* tetragonal As5 Ga6 Sb1 (P-4m2): DFT (PBEsol) formation energy -0.27 eV/atom
* trigonal C1 N5 Ti6 (P-31m): PET-MAD-S 1.6 (machine-learned potential) formation energy -1.72 eV/atom
* tetragonal O6 Sc2 Sr3 (I4/mmm): WC mean electron effective mass 1.31 m_e
* tetragonal Cd1 Mg1 Se4 Zn2 (P-42m): PET-MAD-S 1.6+D3(BJ) (machine-learned potential) lowest optical phonon at the zone centre (negative if imaginary) 54.88 cm⁻¹, mean lattice thermal conductivity at 300 K 8.704 W/(m K), lattice thermal conductivity across the c axis at 300 K 8.705 W/(m K), lattice thermal conductivity along the c axis at 300 K 8.701 W/(m K), mean lattice thermal conductivity at 300 K with a single isotope of each element 9.052 W/(m K)
* monoclinic ordered Sb₂Te₀.₅Se₂.₅ (Cm): r2SCAN+D3(BJ) lowest optical phonon at the zone centre (negative if imaginary) 37.73 cm⁻¹
* rhombohedral As2 Hf1 Rh2 Zr1 (R3m), constrained to the HfZrRh₂Sb₂ lattice: DFT (r2SCAN) mean distance to the nearest neighbour 2.701 Å, mean distance from the As site to its 4 nearest neighbours 2.719 Å
* cubic Cs1 K1 Rb1 Sb1 (F-43m): PET-OMat-S+D3(BJ) (machine-learned potential) shear modulus (Hill average) 8.28 GPa, Young's modulus (Hill average) 20.77 GPa, elastic constant C11 20.80 GPa, elastic constant C12 10.67 GPa, elastic constant C44 11.52 GPa, Poisson's ratio (Hill average) 0.254
* trigonal Be2 Cd1 O4 Zn1 (P3m1): GAM elastic Debye temperature 418.2 K
* monoclinic ordered Hf₀.₅Zr₂.₅N (C2): DFT (r2SCAN) mean distance from Hf to its 2 nearest neighbours 2.231 Å, mean distance from Zr to its 2 nearest neighbours 2.268 Å
* Ti3Zn2Sn (P4/mmm): HSEsol volume 16.1 Å³/atom
* PdCo2InSb (P3m1): DFT (r2SCAN) (remark: without LO-TO splitting) highest zone-center phonon frequency 285 cm-1
* cubic Hf3 Mo1 N1 (Pm-3m): SevenNet-0 (machine-learned potential) bulk modulus 182 GPa
* Mg3AlB8 (P6/mmm): MACE-MPA-0 (machine-learned potential) lowest optical phonon at the zone centre (negative if imaginary) 107.4 cm⁻¹
* Li4TeS3 (P1): DFT (r2SCAN) mean electronic relative permittivity 5.559, long-wavelength refractive index (mean over directions) 2.358
* monoclinic Al1 Ga1 In2 P3 Sb1 (Cm): SG4 volume 24.6 Å³/atom
* orthorhombic Ag2 Ge1 Te3 (Imm2): hybrid DFT (HSE06) (remark: doubtful: it includes the strain energy of another functional's geometry) formation energy -0.14 eV/atom